{"formula": "CuMnSb", "sg": "I-4m2", "case": "-1% uniaxial strain along [001]", "xc": "GGA-PBEsol", "cell length a [Å]": 4.259, "lattice constant c [Å]": 5.879, "density ρ [g/cm3]": 7.483, "mean NN distance [Å]": 2.587, "distance from antimony to the closest atom in its first coordination shell [Å]": 2.587, "maximum distance from Sb to its first-shell neighbors [Å]": 2.587}
{"formula": "Sb4N3F3", "sg": "C2/m, monoclinic", "case": "at 3 GPa", "xc": "GGA-PBEsol", "cell length a [Å]": 12.19, "b-axis length [Å]": 3.498, "lattice constant c [Å]": 9.282, "density ρ [g/cm3]": 6.699, "mean NN distance [Å]": 2.176, "distance from nitrogen to the closest atom in its first coordination shell [Å]": 2.086}
{"formula": "RhCuAl", "sg": "Imma, orthorhombic", "case": "at 12 GPa", "xc": "GGA-PBEsol", "cell length a [Å]": 4.469, "b-axis length [Å]": 5.337, "lattice constant c [Å]": 6.523, "density ρ [g/cm3]": 8.257, "mean NN distance [Å]": 2.437, "average of the 6 shortest interatomic distances from the Rh site [Å]": 2.480}
{"formula": "Ge3Si2C", "sg": "Imm2, orthorhombic", "xc": "LDA", "cell length a [Å]": 3.647, "b-axis length [Å]": 10.91, "lattice constant c [Å]": 5.159, "density ρ [g/cm3]": 4.628, "mean NN distance [Å]": 2.069, "distance from carbon to the closest atom in its first coordination shell [Å]": 1.874}
{"formula": "Ba2SnTiO6", "sg": "Amm2", "case": "+3% uniaxial strain along [010]", "xc": "GGA-PBEsol", "cell length a [Å]": 7.989, "b-axis length [Å]": 5.964, "lattice constant c [Å]": 5.809, "density ρ [g/cm3]": 6.446, "mean NN distance [Å]": 2.125, "distance from barium to the closest atom in its first coordination shell [Å]": 2.802}
{"formula": "titanium dioxide", "sg": "P3_121, trigonal", "case": "+0.75% uniaxial strain along [0001]", "xc": "GGA-PBE", "cell length a [Å]": 5.733, "lattice constant c [Å]": 6.367, "density ρ [g/cm3]": 2.195, "mean NN distance [Å]": 1.821, "distance from oxygen to the closest atom in its first coordination shell [Å]": 1.821, "maximum distance from O to its first-shell neighbors [Å]": 1.821, "experimental value": "unstrained TiO2 (rutile, P42/mnm): density 4.23 g/cm³ (from specific gravity)"}
{"formula": "KAu3S2", "sg": "C2/m, monoclinic", "xc": "r²SCAN", "cell length a [Å]": 18.19, "b-axis length [Å]": 4.417, "lattice constant c [Å]": 8.708, "density ρ [g/cm3]": 7.290, "mean NN distance [Å]": 2.467, "cell angle beta (conventional cell) [degrees]": 115.3}
{"formula": "MoReS4", "sg": "P-6m2", "xc": "rev-vdW-DF2", "cell length a [Å]": 3.172, "lattice constant c [Å]": 12.16, "density ρ [g/cm3]": 6.434, "mean NN distance [Å]": 2.408}